Calculated properties

According to DFT-PBEsol, zinc-blende boron monoarsenide has a CBM effective mass of 0.29 m₀. At the SCAN level, indium monophosphide (InP) (at 2 GPa) shows a CBM effective mass of 0.08 m₀. Experimentally, InP (F-43m) at ambient pressure has an electron mass of 0.0795 m_e.